Relaxed structures from a DFT study of interstitial O near the interface of HfO2/SiO2 on Si(001)

They can include metastable forms and reference structures, such as a clean host or a free molecule. Learned potentials proposed many of the starting structures, and made any amorphous part.

A periodic cell (H8Hf66O261Si244, charge -2), relaxed in HSE06:
579
Lattice="10.8885 10.8885 0 -10.8885 10.8885 0 1.0762 -0.3654 37.9438" pbc="T T T"
O -8.022 13.612 0.139
O 2.866 13.613 0.138
O -2.553 8.108 0.192
O -2.555 18.996 0.194
Si -1.413 9.264 0.263
Si -6.846 14.736 0.29
Si 4.042 14.736 0.29
Si -1.415 20.151 0.266
Si 1.609 1.727 0.426
Si 2.019 7.054 0.375
Si -6.772 9.387 0.428
Si 4.118 9.387 0.427
Si 1.61 12.614 0.424
Si 2.017 17.942 0.378
Si -3.673 6.974 0.499
Si -3.674 17.861 0.501
Si -1.701 3.57 0.619
Si -3.372 12.683 0.584
Si 7.516 12.681 0.584
Si -1.7 14.46 0.621
Si 0.259 8.149 1.543
Si 0.256 19.037 1.549
Si -8.047 10.941 1.623
Si 2.843 10.94 1.623
Si 3.038 5.461 1.716
Si -5.241 8.194 1.746
Si 5.647 8.193 1.749
Si -2.392 10.902 1.714
Si 8.493 10.901 1.717
Si -5.206 13.67 1.662
Si 5.682 13.668 1.662
Si 3.038 16.348 1.717
Si -2.565 5.386 1.798
Si -2.566 16.274 1.802
Si 0.114 2.764 1.856
Si 0.116 13.651 1.855
Si -1.085 6.794 2.989
Si -9.349 9.535 3
Si 1.541 9.533 2.996
Si -3.841 9.571 3.045
Si 7.045 9.57 3.05
Si -6.606 12.27 2.979
Si 4.283 12.266 2.979
Si -1.09 17.683 2.997
Si 1.571 4.161 3.067
Si -6.533 6.8 3.124
Si 4.354 6.8 3.125
Si 1.573 15.046 3.068
Si -1.093 1.292 3.19
Si -3.952 4.109 3.155
Si -1.09 12.179 3.189
Si -3.953 14.997 3.158
Si -2.528 2.709 4.432
Si 0.226 5.493 4.438
Si -7.963 8.191 4.382
Si -2.464 8.164 4.36
Si 2.924 8.191 4.383
Si -5.243 10.92 4.377
Si 5.642 10.917 4.384
Si -7.949 13.632 4.376
Si -2.526 13.597 4.431
Si 2.942 13.628 4.375
Si 0.226 16.378 4.438
Si -2.472 19.054 4.371
Si -5.231 5.467 4.533
Si -10.621 10.838 4.495
Si 0.272 10.836 4.491
Si -5.234 16.358 4.535
Si -6.585 9.548 5.749
Si -1.144 4.095 5.766
Si 4.262 4.086 5.801
Si -3.809 6.836 5.79
Si 1.58 6.849 5.777
Si -1.139 9.497 5.786
Si 4.296 9.544 5.759
Si -9.272 12.265 5.783
Si -3.894 12.255 5.774
Si 1.621 12.259 5.783
Si 6.993 12.256 5.776
Si -1.144 14.98 5.768
Si 4.266 14.97 5.798
Si -3.82 17.725 5.802
Si 1.581 17.735 5.776
Si -1.141 20.388 5.793
Si 0.222 2.733 7.127
Si 2.923 5.48 7.134
Si -5.2 8.196 7.115
Si 5.673 8.195 7.135
Si -7.921 10.91 7.146
Si -2.508 10.888 7.102
Si 8.372 10.889 7.109
Si -5.237 13.624 7.134
Si 0.229 13.617 7.122
Si 5.647 13.618 7.137
Si 2.924 16.361 7.127
Si -2.482 5.451 7.16
Si 0.22 8.165 7.162
Si 2.966 10.909 7.159
Si -2.482 16.34 7.159
Si 0.217 19.047 7.16
Si -1.164 1.366 8.469
Si -3.878 4.087 8.49
Si 1.57 4.122 8.483
Si -6.564 6.817 8.458
Si -1.131 6.813 8.532
Si 4.305 6.819 8.492
Si -9.298 9.533 8.48
Si -3.842 9.549 8.489
Si 1.582 9.535 8.498
Si 7.038 9.551 8.498
Si -6.561 12.271 8.512
Si -1.157 12.251 8.463
Si 4.326 12.269 8.526
Si -3.877 14.977 8.493
Si 1.574 15.002 8.479
Si -1.134 17.698 8.533
Si 2.964 2.789 9.825
Si -5.236 5.452 9.846
Si -7.907 8.179 9.82
Si 0.189 10.885 9.828
Si 11.068 10.864 9.809
Si -2.516 13.604 9.838
Si 2.963 13.676 9.834
Si 0.226 5.454 9.883
Si 5.669 5.463 9.859
Si -2.502 8.188 9.877
Si 2.969 8.198 9.862
Si 8.373 8.182 9.873
Si -5.179 10.914 9.854
Si 5.705 10.909 9.872
Si 8.346 13.592 9.851
Si 0.227 16.329 9.87
Si 1.571 1.378 11.051
Si 1.589 12.264 11.085
Si -1.199 4.093 11.175
Si -3.893 6.824 11.2
Si 1.604 6.833 11.219
Si 7.004 6.825 11.23
Si -6.525 9.537 11.174
Si 9.749 9.517 11.248
Si 4.356 9.554 11.216
Si -1.2 14.99 11.186
Si 1.621 17.717 11.17
Si 4.328 4.113 11.253
Si -1.157 9.55 11.265
Si -3.842 12.25 11.26
Si 7.019 12.255 11.295
Si 4.336 14.993 11.261
Si 0.18 2.66 12.404
Si -7.922 10.965 12.386
Si 3.031 11.038 12.443
Si 0.196 13.569 12.411
Si 0.215 18.976 12.546
Si -2.546 5.47 12.556
Si 2.995 5.531 12.604
Si -5.206 8.182 12.616
Si 0.263 8.204 12.59
Si 5.688 8.199 12.641
Si -5.19 13.623 12.624
Si -2.47 16.422 12.573
Si 2.957 16.393 12.575
Si 8.36 10.838 12.658
Si -2.539 10.869 12.688
Si 5.612 13.577 12.673
Si 1.537 4.053 13.672
Si -9.246 9.573 13.685
Si 1.508 14.967 13.721
Si 1.735 9.633 13.753
Si -1.147 6.833 13.904
Si -6.599 12.21 13.891
Si -1.081 12.24 13.906
Si 9.787 12.218 13.892
Si -3.847 15.039 13.944
Si -6.646 6.918 14.019
Si 6.996 15 13.972
Si -1.276 17.892 13.985
Si 4.267 6.938 14.07
Si -3.885 9.491 14.125
Si 7.023 9.513 14.116
Si 4.371 12.112 14.052
Si 2.619 2.516 15.023
Si 0.043 5.182 15.032
Si 2.665 13.412 14.997
Si -0.024 16.19 14.969
Si 0.559 0.174 15.105
Si -2.173 2.979 15.142
Si 0.589 11.103 15.136
Si -2.153 13.911 15.135
Si -7.635 8.779 15.179
Si -5.805 10.401 15.199
Si 5.878 5.726 15.291
Si -5.03 5.763 15.271
Si 3.31 8.793 15.278
Si -2.653 7.852 15.434
O 1.578 1.374 15.549
O -1.055 4.091 15.635
O 1.57 12.322 15.576
O -1.063 15.037 15.619
O -3.825 6.765 15.732
Si 5.341 10.029 15.719
O 7.148 6.614 15.79
Si 7.5 8.191 16.034
H 0.822 5.793 16.131
H 0.794 16.748 16.079
O 3.018 3.332 16.375
O 3.05 14.239 16.366
O 0.312 10.288 16.546
O -2.737 13.148 16.468
O 8.168 13.108 16.488
O 0.301 21.163 16.526
H -5.523 10.83 16.6
O 5.12 5.301 16.681
O 2.412 8.593 16.687
O 6.173 8.879 16.725
H 5.202 11.137 16.697
O 5.151 16.285 16.697
O 2.467 19.553 16.657
O -2.006 8.105 16.942
O 8.719 8.172 17.141
Si 1.259 9.381 17.512
Si 1.249 20.255 17.487
Si 2.568 3.389 17.918
Si 2.57 14.305 17.894
O 6.456 14.413 17.933
O -0.846 5.955 17.996
Si -3.019 13.61 17.98
Si 7.861 13.616 17.982
O -4.437 14.385 17.993
O -0.896 16.845 18.002
O 1.055 4 18.073
Si 5.298 4.618 18.112
O 1.057 14.92 18.056
Si 5.303 15.53 18.099
Si -1.125 7.54 18.183
Si -1.162 18.427 18.218
O 0.275 19.169 18.184
O 0.283 8.319 18.252
O -1.681 3.516 18.473
O -8.249 12.787 18.519
O 2.632 12.834 18.547
O -1.671 14.386 18.481
O 3.804 4.195 18.621
Si -0.398 4.523 18.622
O 3.809 15.119 18.601
Si -0.403 15.421 18.604
O -8.965 10.255 18.673
O 1.967 10.283 18.665
O -3.347 12.348 18.919
O 7.523 12.392 18.959
O -4.96 5.568 19.284
O 5.91 5.569 19.284
Si -8.849 11.652 19.471
Si 2.045 11.676 19.476
O -1.902 7.758 19.631
O -1.846 18.623 19.713
O 0.547 1.292 19.87
O 0.534 12.155 19.869
O -4.228 10.082 19.968
O 6.691 10.095 19.997
O -0.192 4.746 20.204
Si -3.357 11.441 20.233
O -0.195 15.639 20.194
Si 7.548 11.457 20.253
O -1.779 11.128 20.507
O 9.13 11.149 20.505
Si -4.527 5.19 20.793
O -7.974 11.5 20.822
O 2.907 11.517 20.837
Si -4.529 16.08 20.79
Si -0.482 1.048 21.058
O -3.087 4.543 21.102
Si -0.502 11.922 21.051
O -3.081 15.45 21.101
Si -1.709 7.994 21.221
Hf -4.901 8.794 21.273
Hf 5.996 8.793 21.264
Si -1.699 18.879 21.288
O -5.627 15.053 21.438
O 5.253 15.064 21.439
O -4.535 6.66 21.503
O 6.346 6.657 21.508
O -0.553 8.95 21.637
O -3.856 12.129 21.602
O 7.057 12.138 21.629
O 3.242 5.782 21.672
O 3.221 16.672 21.676
O -0.587 19.875 21.721
Hf -1.187 4.479 21.81
Hf -1.18 15.363 21.798
O -0.849 2.427 21.909
O -6.744 8.245 21.889
O 4.154 8.248 21.919
O -0.858 13.308 21.897
O -3.058 8.555 22.04
O -1.584 6.582 22.073
O 1.555 7.728 22.149
O 7.816 8.537 22.074
O -1.559 17.468 22.138
O 2.822 3.175 22.154
Si 3.869 4.385 22.186
O 2.822 14.065 22.173
Si 3.862 15.281 22.191
O 1.545 18.633 22.154
O 0.221 0.318 22.328
O 0.177 11.183 22.329
Si 3.01 7.206 22.38
Si 3 18.103 22.375
O -5.458 10.25 22.565
O 5.433 10.252 22.564
Hf 3.107 11.947 22.741
Hf -7.787 11.953 22.725
Hf 0.695 9.254 23.127
O 0.368 15.699 23.149
O 0.373 4.821 23.151
Hf 0.706 20.159 23.157
Hf -3.331 6.636 23.317
O -8.276 9.993 23.278
O 2.595 9.984 23.275
Hf -3.341 17.51 23.331
Hf 6.565 11.747 23.503
Hf -4.326 11.75 23.493
O -6.033 12.813 23.553
O 4.866 12.822 23.558
O 1.591 1.849 23.742
O 1.577 12.727 23.726
O 3.824 4.604 23.846
O -4.435 5.013 23.835
O 3.825 15.505 23.849
O -4.445 15.885 23.838
Hf -0.452 1.571 23.945
Hf -0.461 12.45 23.939
O -2.05 4.876 23.951
O -2.497 12.872 23.996
O 8.402 12.88 24.007
O -2.056 15.752 23.969
O 3.33 18.118 24.047
O 3.328 7.215 24.053
O -5.023 7.608 24.056
O 5.861 7.596 24.074
Hf -6.446 9.211 24.124
Hf 4.444 9.2 24.111
Hf 1.831 3.855 24.18
Hf 1.828 14.736 24.175
Hf -0.481 6.052 24.721
O 0.56 7.847 24.66
O -0.256 10.631 24.732
O 10.641 10.639 24.735
Hf -0.486 16.942 24.711
O 0.561 18.741 24.672
O -2.182 7.448 24.78
O -2.19 18.333 24.788
O -4.673 10.168 24.882
O 6.209 10.164 24.888
Hf 5.022 5.915 25.003
Hf -3.403 14.498 25.02
Hf 7.488 14.504 25.015
Hf 5.026 16.815 24.994
O -7.179 11.219 25.101
O 3.703 11.227 25.084
O 0.103 3.078 25.265
O 0.103 13.958 25.262
O 1.354 16.39 25.447
O 1.355 5.501 25.459
O -4.339 12.576 25.508
O 6.556 12.577 25.512
Hf -6.375 13.077 25.694
Hf 4.518 13.081 25.692
O 2.7 3.029 25.902
O 2.7 13.912 25.894
O 5.571 14.904 25.942
Hf 2.143 7.331 26.01
O -7.191 8.78 26.029
O 3.695 8.783 26.02
O -5.322 14.898 25.953
Hf 2.142 18.215 26.012
O -4.207 6.282 26.338
O 6.682 6.274 26.342
O 3.734 6.033 26.516
O -2.285 9.777 26.516
O 8.605 9.779 26.516
O 3.736 16.919 26.511
O -1.117 6.012 26.603
O -1.11 16.902 26.601
Hf -4.064 10.661 26.738
Hf 6.823 10.658 26.74
Hf -2.599 7.589 26.777
Hf 8.29 7.586 26.78
Hf -0.366 10.441 26.785
Hf 10.523 10.442 26.791
O 1.455 0.784 26.87
O -2.915 3.764 26.913
O 1.272 9.133 26.875
Hf -7.871 10.477 26.922
Hf 3.017 10.48 26.909
O 1.451 11.671 26.864
O -2.917 14.647 26.918
O 1.274 20.023 26.88
O -0.967 12.354 27.049
O 9.925 12.356 27.051
Hf 0.932 2.722 27.163
Hf 0.929 13.609 27.157
O -6.206 11.815 27.36
O 4.683 11.809 27.351
O -4.396 8.849 27.561
O 6.495 8.845 27.562
Hf -4.39 4.928 27.899
Hf -4.389 15.814 27.905
O -0.924 7.943 28.02
O -0.923 18.833 28.022
O 1.93 6.914 28.07
O 1.928 17.798 28.069
O -0.513 3.926 28.202
O -3.638 12.041 28.174
O 7.25 12.042 28.174
O -0.511 14.812 28.201
O 2.228 3.801 28.328
O 2.229 14.685 28.323
Hf -2.024 13.396 28.383
Hf 8.863 13.398 28.381
Hf 3.37 5.483 28.501
O -2.873 6.182 28.549
O -5.994 14.595 28.5
O 4.896 14.591 28.487
Hf 3.37 16.368 28.497
O -2.869 17.067 28.55
Hf -0.94 5.871 28.742
Hf -0.936 16.757 28.739
O -5.683 6.418 28.847
O 5.207 6.419 28.85
O -8.12 9.719 28.888
O 2.769 9.723 28.878
O -0.274 10.338 28.868
O 10.615 10.339 28.871
Hf 0.823 8.521 28.975
Hf 0.822 19.408 28.979
Hf -5.304 12.779 29.202
Hf 5.584 12.779 29.199
O 0.915 1.88 29.368
Hf -5.128 8.354 29.391
Hf 5.761 8.355 29.391
O 0.912 12.767 29.366
O -3.599 14.359 29.415
O 7.289 14.363 29.412
O -5.491 10.503 29.658
O 5.395 10.504 29.655
O -7.169 12.408 29.905
O 3.719 12.409 29.9
O 0.167 6.945 30.11
O 0.168 17.831 30.111
Hf 2.35 2.984 30.207
Hf 2.348 13.872 30.205
O -1.631 12.762 30.27
O 9.257 12.764 30.267
O 2.882 5.119 30.384
O -3.518 8.232 30.377
O 7.37 8.232 30.377
O 2.882 16.005 30.38
Hf -7.285 10.38 30.534
Hf 3.598 10.38 30.528
Hf -0.004 11.381 30.583
Hf 10.885 11.383 30.585
O -1.35 4.648 30.765
O -1.35 15.534 30.765
O -6.472 8.499 30.904
O 4.412 8.5 30.901
O 0.898 9.365 30.883
O 0.891 20.253 30.886
O -5.039 13.384 31.249
O 5.849 13.386 31.245
Hf -2.967 14.134 31.403
Hf 7.921 14.136 31.401
O 1.935 0.85 31.611
O 1.936 11.74 31.607
O 1.062 3.69 31.673
O 1.062 14.578 31.672
Si -3.176 8.416 31.942
Si 7.712 8.417 31.942
Si -0.308 4.498 31.979
Si -0.307 15.385 31.978
O 3.51 3.397 32.064
O -3.818 4.927 32.093
Hf 0.272 7.87 32.141
O 3.51 14.286 32.062
O -3.818 15.816 32.095
Hf 0.27 18.756 32.144
O -1.717 7.853 32.19
O -1.718 18.74 32.191
O 2.4 7.22 32.26
O -3.421 9.958 32.331
O 7.468 9.959 32.331
O -1.011 10.992 32.28
O 9.877 10.996 32.281
O 2.4 18.107 32.259
Hf 2.515 5.194 32.466
Si -6.064 13.488 32.517
Si 4.825 13.489 32.514
Hf 2.515 16.082 32.465
O 0.354 5.818 32.615
O -3.072 12.601 32.635
O 7.814 12.603 32.634
O 0.354 16.705 32.616
O -7.684 9.844 32.704
O 3.204 9.846 32.702
O -4.376 7.595 32.761
O 6.511 7.596 32.76
Si -2.476 11.143 32.935
Si 8.411 11.146 32.934
O -6.649 12.01 32.875
O 4.241 12.011 32.874
O 4.735 5.962 32.953
Hf -6.831 7.96 32.965
Hf 4.057 7.962 32.963
Si -8.157 11.365 33
Si 2.733 11.367 32.997
O 4.736 16.85 32.954
O -1.108 3.595 33.094
Si -4.505 5.947 33.104
Si 6.383 5.947 33.104
O -1.108 14.483 33.095
O 0.292 8.716 33.931
O -5.461 14.192 33.855
O 5.428 14.192 33.853
O 0.29 19.605 33.932
O 1.916 0.783 34.319
O 1.916 11.674 34.316
O 2.446 5.222 34.423
O 2.446 16.11 34.422
O -3.696 5.846 34.514
O -3.698 16.737 34.515
O -2.622 10.963 34.556
O 8.265 10.965 34.554
Si -0.897 3.439 34.754
O 3.42 7.635 34.816
Si -0.898 14.327 34.755
O 3.419 18.522 34.818
O 0.627 2.883 35.095
O 0.626 13.771 35.097
O -1.625 7.46 35.245
O -1.627 18.348 35.247
O 3.487 2.524 35.333
O -1.257 4.91 35.301
O -2.092 13.394 35.267
O 3.487 13.414 35.332
O 8.798 13.394 35.266
O -1.259 15.798 35.301
Si 2.45 6.472 35.445
Si -0.135 8.14 35.368
Si -5.777 13.675 35.386
Si 5.111 13.676 35.385
Si 2.449 17.358 35.446
Si -0.136 19.028 35.37
Si 1.958 1.947 35.461
Si -2.403 6.062 35.489
O -4.684 12.456 35.519
O 6.205 12.458 35.519
Si 1.958 12.836 35.46
Si -2.405 16.95 35.49
Si -3.072 12.133 35.574
Si 7.816 12.134 35.574
O 0.942 6.992 35.721
O 0.94 17.878 35.721
O -0.081 9.218 36.607
O -5.451 14.679 36.624
O 5.437 14.68 36.624
O -0.081 20.105 36.61
O 1.877 1.249 36.915
O 2.875 5.91 36.905
O 1.878 12.137 36.913
O 2.872 16.799 36.907
O -3.027 6.004 36.981
O -3.029 16.892 36.983
O -2.736 11.682 37.073
O 8.153 11.681 37.072
H -0.154 3.62 37.226
H -5.053 9.592 37.157
H 5.838 9.595 37.159
H -0.156 14.513 37.228
O -6.78 7.892 37.891
O 4.111 7.892 37.888
